Computed values

crystal & system & functional & remark & result \\
\hline
mono-H-terminated Si(100)-(2×1) (one H bonded to each dimer atom) & etch step (*Si)2(*SiH)SiH + CF2(g) → (*Si)(*SiH)SiH-CF2-*Si (CF2 inserting into the Si-Si back bond), 1.18 nm² surface cell & transition-state theory on ωB97M-V//r2SCAN+rVV10 & r2SCAN+rVV10 missed its lab check on barriers & log10 of the rate of crossing the barrier in s⁻¹ (from the gas at 1 Torr, per free site, 25 °C) -8.3; log10 of the rate of crossing the barrier in s⁻¹ (from the gas at 1 Torr, per free site, 250 °C) -4.3; log10 of the rate of crossing the barrier in s⁻¹ (from the gas at 1 Torr, per free site, 600 °C) -2.0; log10 of the rate constant of crossing the barrier in s⁻¹ (from the adsorbed state, 25 °C) -1.3; log10 of the rate constant of crossing the barrier in s⁻¹ (from the adsorbed state, 250 °C) 3.8 \\
TMS-capped α-cristobalite SiO$_{2}$(101) (2.4 OTMS/nm², 2.4 OH/nm²) & etch step (*O)Si(CH3)3 + H2O(g) → *OH + Si(CH3)3(OH)(g) (H2O breaking the last Si-O back bond), 1.63 nm² surface cell & transition-state theory on ωB97M-V//r2SCAN+rVV10 & r2SCAN+rVV10 missed its lab check on barriers; a higher saddle may lie on the way & log10 of the rate of crossing the barrier in s⁻¹ (from the gas at 1 Torr, per free site, 250 °C) -9.4; log10 of the rate of crossing the barrier in s⁻¹ (from the gas at 1 Torr, per free site, 600 °C) -5.0; log10 of the rate constant of crossing the barrier in s⁻¹ (from the adsorbed state, 25 °C) -18.0; log10 of the rate constant of crossing the barrier in s⁻¹ (from the adsorbed state, 250 °C) -5.1; log10 of the rate constant of crossing the barrier in s⁻¹ (from the adsorbed state, 600 °C) 1.7 \\